Computed values

formula & space group & expt. & method & result \\
\hline
tetragonal CaAl2TiO6 & I-42m, tetragonal & - & SevenNet-l3i5 (machine-learned potential) & formation energy -2.84 eV per atom \\
8H-ZnS & - & a = 3.82, c = 24.96 Å (8H); ZnS (α (hexagonal), P63mc): density = 4.09 g/cm³ (theoretical density) & r2SCAN meta-GGA & lattice constant a 3.809 Å; lattice constant c 24.90 Å; density 4.138 g/cm³; mean distance to the nearest neighbour 2.333 Å \\